Simulation summary

Compound & Space group & Case & Theory & Result \\
\hline
trigonal WNbSSe$_3$ & P3m1, no. 156 & - & PBE+D3(BJ) & heat of formation -0.78 eV per atom \\
orthorhombic CoNi$_3$ & Cmmm, no. 65 & -1% isotropic strain within the (001) plane & GGA-PBEsol & V/N 10.2 Å³ per atom \\